Calculated properties

formula & symmetry & system & theory & remark & result \\
\hline
NiSc$_3$O$_6$ & P$\bar{3}$m1, trigonal & - & r2SCAN+U & - & volume per atom 11.9 Å^3/atom \\
MnRu2 & Cmcm & - & r²SCAN & - & G 119 GPa; tensile modulus 302 GPa \\
AgBiTeSe & P3m1 & - & r2SCAN+rVV10 & - & magnetic moment per atom 0.00 μB/atom \\
PSe$_2$ & P2$_1$, monoclinic & - & r2SCAN+rVV10 & - & bulk modulus 15 GPa \\
LaTiN$_2$ & P4/nmm, tetragonal & - & GGA-PBEsol & - & formation energy per atom -1.59 eV/atom \\
CuFeRh$_2$O$_5$ & Cmcm, orthorhombic & - & r2SCAN+U & - & volume per atom 10.3 Å^3/atom \\
YBiO$_4$ & P2$_1$/c, monoclinic & - & r²SCAN & - & bulk modulus 158 GPa \\
LaAu & Pnma & no spin & r²SCAN & - & formation energy per atom -0.90 eV/atom \\
Cd$_2$BeO$_3$ & P2$_1$, monoclinic & - & r²SCAN & - & formation energy per atom -1.78 eV/atom \\
LuScMn$_2$Si$_2$ & P2$_1$/c, monoclinic & - & r²SCAN & - & maximum magnetic moment on an individual atom 3.45 μ_B; saturation magnetic polarisation J$_s$ 0.00 T; magnitude of the spin polarization at the Fermi level 0.00 %; E(lowest non-FM order) − E(FM) -123 meV per magnetic atom \\
Ag$_2$S$_2$O$_5$ & P1, triclinic & - & r2SCAN+rVV10 & - & calculated minimum direct band gap 1.59 eV \\
CrFeNi$_2$ & I4/mmm, tetragonal & - & r²SCAN & the magnetic order is undecided & magnetic moment per atom 0.00 μB/atom \\
K$_2$TlBi$_2$F$_{10}$ & P2$_1$/c, monoclinic & - & r²SCAN & - & volume per atom 16.8 Å^3/atom \\
CaCrN$_2$ & Fdd2, orthorhombic & - & r²SCAN & - & calculated band gap 0.00 eV \\
Ti$_9$Mo$_3$Al$_4$ & P4/mmm, tetragonal & - & r²SCAN & - & volume per atom 16.1 Å^3/atom \\
NbFeBe4 & F-43m & - & r²SCAN & - & volume per atom 9.9 Å^3/atom \\
Ca2PbTe3 & Immm & - & r2SCAN+rVV10 & - & magnetic moment per atom 0.00 μB/atom \\
YMgRh$_3$Zn & R3m, rhombohedral & - & r²SCAN & - & magnetic moment per atom 0.00 μB/atom \\
Li$_3$Co$_2$As$_2$Cl & I4/mmm, tetragonal & no spin & r²SCAN & - & calculated density 4.48 g/cm3; E$_{coh}$ per atom 3.48 eV/atom; density of states at the Fermi level 0.562 per eV per atom \\
Mn$_3$As & Pm$\bar{3}$n, cubic & - & r²SCAN & - & bulk modulus 63 GPa \\
La$_2$MgNiO$_5$ & P2$_1$/m, monoclinic & - & r2SCAN+U & - & volume per atom 13.5 Å^3/atom \\
Ti5Co2Pd13 & C2/m & - & r²SCAN & - & bulk modulus 189 GPa \\
PdB$_3$ & P$\bar{1}$, triclinic & - & r²SCAN & - & formation energy per atom -0.02 eV/atom \\
Rh3F4 & P1 & - & r²SCAN & the magnetic order is undecided & maximum magnetic moment on an individual atom 1.24 μ_B; magnitude of the spin polarization at the Fermi level 5 %; E(lowest non-FM order) − E(FM) 0.0 meV per magnetic atom \\
Co2FeGa & Fm-3m & (111) surface & r²SCAN & - & E$_{surf}$ 2.56 J/m² \\
Al$_2$VSe$_4$ & P$\bar{3}$m1, trigonal & - & HSE & - & calculated minimum direct band gap 1.85 eV \\
Cu$_5$GaO$_3$S & I4/mmm, tetragonal & - & r2SCAN+rVV10 & - & maximum magnetic moment on an individual atom 0.21 μ_B; saturation magnetic polarisation J$_s$ 0.00 T; magnitude of the spin polarization at the Fermi level 0.00 %; E(lowest non-FM order) − E(FM) -7 meV per magnetic atom \\
W2NiC2 & Pmm2 & - & r²SCAN & - & maximum magnetic moment on an individual atom 0.80 μ_B; magnitude of the spin polarization at the Fermi level 41 % \\
Bi2S3 & R-3m & - & an optimally tuned hybrid (PBE-based, with a spin-orbit correction) & - & calculated E$_g$^dir − E$_g$ (optimally tuned hybrid) 0.00 eV \\
MnAgAs & P4/nmm, tetragonal & - & r²SCAN & - & volume per atom 17.9 Å^3/atom \\
BaLaMoReO6 & C2/m & - & HSE & - & calculated band gap 2.18 eV \\
Y$_2$NbO$_5$ & R$\bar{3}$m, rhombohedral & - & r²SCAN & - & calculated density 5.93 g/cm3; energy relative to competing phases 201 meV per atom; E$_{coh}$ per atom 6.95 eV/atom; density of states at the Fermi level 0.19 per eV per atom \\